First-principles data

Formula  System  Theory  Remark  Result
grain-boundary diffusion of Re along the (112̄2)[11̄00] symmetric tilt boundary of hcp Ru  -  PBEsol  the same calculation in r2SCAN missed its lab check  energy of substitutional Re above the most favourable Re configuration there 0.00 eV; energy of the Re–vacancy pair on the Ru lattice sites above the Re ground-state configuration there 2.48 eV
Re hopping along the Rh/TiN coincidence interface (Rh(111) ∥ TiN(111), Ti-terminated)  matched at 16:13 surface cells, rotated by 13.9°, TiN strained by -0.4% and -0.4%  RPBE  the same calculation in r2SCAN missed its lab check; an idealized interface  energy of substitutional Re above the most favourable Re configuration there 0.00 eV